| Compound | Symmetry | Method | Result |
|---|---|---|---|
| Sc$_{12}$Co$_5$Ga | Immm, No. 71 | DFT-r2SCAN | electron occupation of the 4p subshell per gallium atom 3.0; barycentre of the filled part of the Ga 4p band referenced to the Fermi energy -1.69 eV |
| Zr$_2$TiS$_6$ | C2/m, No. 12 | DFT-HSE06 | theoretical band-gap energy 1.30 eV |
| Li$_3$Fe$_2$RhO$_6$ | C2/m, No. 12 | r²SCAN+U | net magnetic moment μ 0.00 μB per atom |
| Ta$_{14}$NbRh | Cmmm, No. 65 | DFT-r2SCAN | interband ε$_2$ at 0.5 eV 121; interband ε$_2$ at 0.75 eV 46; interband ε$_2$ at 1 eV 29; interband ε$_2$ at 1.25 eV 23; interband ε$_2$ at 1.5 eV 20; interband ε$_2$ at 2 eV 16 |